Formula, Space group, Method, Absorption cross section per unit volume of a small sphere in water from 400 to 700 nm [μm²/μm³], Absorption cross section per unit volume of a small sphere in water from 700 to 1350 nm [μm²/μm³]
Ni4BP, C2/c, r2SCAN, 18, 6.0
Bi2Cu2ScO4Se2, I4/mmm, r2SCAN+rVV10, 4.7, 8.9
Y6PdAg5, Cmmm, r2SCAN, 35, 7.2
TaIrPd, Cmcm, r2SCAN, 9.1, 2.9
Mg2Pd3Au3, Pmmm, r2SCAN, 19, 4.4
Rh6IrZn, C2/m, r2SCAN, 7.3, 1.5
MoAlP, I4mm, r2SCAN, 4.9, 1.1
Ba3CaPd, Pm-3m, r2SCAN, 45, 8.6
ScZn2In, Ama2, r2SCAN, 14, 4.5
Sc2CoZn, Fm-3m, r2SCAN, 17, 9.9
TiPd4Zn2Ga, P4/mmm, r2SCAN, 15, 6.6
Ag2CrO2, P-3m1, r2SCAN+U, 21, 14
Zr2RhAs, Amm2, r2SCAN, 12, 4.7
YZrB4, P6/mmm, r2SCAN, 12, 11
BaCuS3, P21, r2SCAN+rVV10, 6.8, 10
La4Pd12Au, Im-3m, r2SCAN, 9.8, 5.3